Computed values

1. O7 S1 Sc4 Sr2 (C2/m): HSE06+BSE n(589 nm) with excitonic effects 2.224
2. Hf3 O8 Sn1 (P4̄3m): G0W0+BSE n(589 nm) with excitonic effects 2.251
3. Al1 Cl1 Se1 (P3m1): HSE06+BSE n(589 nm) with excitonic effects 2.226
4. Ge1 Hf2 O8 Si1 (I4̄m2): HSE06+BSE n(589 nm) with excitonic effects 2.009
5. Ga3 In2 N7 Sc2 (Cm): HSE06+BSE n(589 nm) with excitonic effects 3.002
6. Ge2 Mg1 O5 (Pbam): HSE06+BSE n(589 nm) with excitonic effects 1.942
7. delafossite CuScO₂ (R3̄m): HSE06+BSE n(589 nm) with excitonic effects 2.466
8. O3 Si1 Sr1 (R3̄m): HSE06+BSE n(589 nm) with excitonic effects 1.905; vs measured: O3 Si1 Sr1 (monoclinic): refractive index = 1.637 (at 589 nm, larger of two listed indices)
9. In1 La1 O3 (Imma): HSE06+BSE n(589 nm) with excitonic effects 2.172
10. Mg4In2AsPN8 (Pm): HSE06+BSE n(589 nm) with excitonic effects 2.340
11. wurtzite-derived MgGeN₂: HSE06+BSE n(589 nm) with excitonic effects 2.237
12. Al2 O5 Sr2 (Ima2): HSE06+BSE n(589 nm) with excitonic effects 1.893
13. CaF2 (Fm-3m): HSE06+BSE n(589 nm) with excitonic effects 1.562; vs measured: refractive index = 1.434 (average index)
14. K2NiF4-type Ba₂SnO₄: HSE06+BSE n(589 nm) with excitonic effects 2.111
15. Al1 Ga3 Mg2 O8 (R3̄m): G0W0+BSE n(589 nm) with excitonic effects 1.858
16. Al1 Ga1 In1 O6 Sc1 (R3): G0W0+BSE n(589 nm) with excitonic effects 2.052